Computed values

Ta4C3N (space group Pm-3m) by r2SCAN -> real part of the dielectric function at 633 nm -19, imaginary dielectric function ε_2(633 nm) 8.1
MgHf5Pd6 (space group Immm) by r2SCAN -> real part of the dielectric function at 633 nm -4.5, imaginary dielectric function ε_2(633 nm) 8.9
SrMg2InSn2 (space group P-3m1) by r2SCAN -> real part of the dielectric function at 633 nm -5.6, imaginary dielectric function ε_2(633 nm) 36
Y3Pd4Sn4 (space group Immm) by r2SCAN -> real part of the dielectric function at 633 nm -1.5, imaginary dielectric function ε_2(633 nm) 15
YRh2GeSi (space group I4mm) by r2SCAN -> real part of the dielectric function at 633 nm -1.4, imaginary dielectric function ε_2(633 nm) 17
Zr4AuGaN2 (space group P-6m2) by r2SCAN -> real part of the dielectric function at 633 nm -2.2, imaginary dielectric function ε_2(633 nm) 20
Sc3RuGaAl2Ge2 (space group Amm2) by r2SCAN -> real part of the dielectric function at 633 nm 11, imaginary dielectric function ε_2(633 nm) 20
Nb2RuTe4 (space group C2/m) by r2SCAN -> real part of the dielectric function at 633 nm 10, imaginary dielectric function ε_2(633 nm) 14
Mo4Ir5Zn (space group P4/mmm) by r2SCAN -> real part of the dielectric function at 633 nm 1.4, imaginary dielectric function ε_2(633 nm) 36
NbVMo3 (space group Cmcm) by r2SCAN -> real part of the dielectric function at 633 nm -2.8, imaginary dielectric function ε_2(633 nm) 30
Sr2Pd4CuGe3 (space group P-4m2) by r2SCAN -> real part of the dielectric function at 633 nm -8.2, imaginary dielectric function ε_2(633 nm) 10
Ca2HfRh4As3 (space group P-4m2) by r2SCAN -> real part of the dielectric function at 633 nm 4.9, imaginary dielectric function ε_2(633 nm) 16
YScIn2 (space group Fm-3m) by r2SCAN -> real part of the dielectric function at 633 nm -1.4, imaginary dielectric function ε_2(633 nm) 24
Mn3Co4Al (space group I4/mmm) by r2SCAN -> real part of the dielectric function at 633 nm 16, imaginary dielectric function ε_2(633 nm) 12
Y2ZnGa9 (space group P4/mmm) by r2SCAN -> real part of the dielectric function at 633 nm -26, imaginary dielectric function ε_2(633 nm) 42
Ti5Ru4Ga (space group P4/mmm) by r2SCAN -> real part of the dielectric function at 633 nm 17, imaginary dielectric function ε_2(633 nm) 32
CaNi2Al3 (space group Cmcm) by r2SCAN -> real part of the dielectric function at 633 nm 0.42, imaginary dielectric function ε_2(633 nm) 14
Sc6RuPd (space group I4/mmm) by r2SCAN -> real part of the dielectric function at 633 nm 0.37, imaginary dielectric function ε_2(633 nm) 12
Sc5Mg2Pt2In (space group P4/mbm) by r2SCAN -> real part of the dielectric function at 633 nm 0.32, imaginary dielectric function ε_2(633 nm) 15
Ta2MoMn (space group Fm-3m) by r2SCAN -> real part of the dielectric function at 633 nm 9.6, imaginary dielectric function ε_2(633 nm) 24
SrAuIn2 (space group P2_1/m) by r2SCAN -> real part of the dielectric function at 633 nm -3.0, imaginary dielectric function ε_2(633 nm) 25
Pd5CuAl6 (space group Cmmm) by r2SCAN -> real part of the dielectric function at 633 nm -5.8, imaginary dielectric function ε_2(633 nm) 2.9
SrAu11Sn (space group C2/m) by r2SCAN -> real part of the dielectric function at 633 nm -13, imaginary dielectric function ε_2(633 nm) 14
SrCuZnGe2 (space group I-4m2) by r2SCAN -> real part of the dielectric function at 633 nm 4.2, imaginary dielectric function ε_2(633 nm) 15
Sr4CaAl9 (space group R-3m) by r2SCAN -> real part of the dielectric function at 633 nm 0.68, imaginary dielectric function ε_2(633 nm) 21
BaAgZnBi2 (space group I-4m2) by r²SCAN+rVV10 -> real part of the dielectric function at 633 nm 7.2, imaginary dielectric function ε_2(633 nm) 12
LaNiCu2Al4 (space group R-3m) by r2SCAN -> real part of the dielectric function at 633 nm 0.93, imaginary dielectric function ε_2(633 nm) 19
Ti3TaSn2C2 (space group P3m1) by r2SCAN -> real part of the dielectric function at 633 nm 3.4, imaginary dielectric function ε_2(633 nm) 15
Sr2Ag3InGe4 (space group P-4m2) by r2SCAN -> real part of the dielectric function at 633 nm 4.1, imaginary dielectric function ε_2(633 nm) 15
MgRh3Ga2 (space group P-3m1) by r2SCAN -> real part of the dielectric function at 633 nm 0.83, imaginary dielectric function ε_2(633 nm) 17
CePtSi2 (space group Cmcm) by r2SCAN -> real part of the dielectric function at 633 nm 1.4, imaginary dielectric function ε_2(633 nm) 17
La2Ru (space group Pnma) by r2SCAN -> real part of the dielectric function at 633 nm 7.1, imaginary dielectric function ε_2(633 nm) 20